Calculated properties

When a surface Hf atom (bonded to 6 O, and to Cl of the adsorbate; 1.2 Å below the adsorbate-free surface's top heavy atom) beside intact adsorbed BCl3 on bare monoclinic HfO2(001) (coverage 0.95 per nm²) is calculated with HSE06 ΔSCF on r2SCAN+rVV10 geometries (remark: its lab check passed, but had no case like this; the surface is metastable, as it has a lower form; at best metastable, as a reacted form is lower; a bond of the surface opens; less sure for a transition metal in a compound), the Hf 4f7/2 chemical shift referenced to the substrate's own Hf 4f7/2 line is 0.30 eV.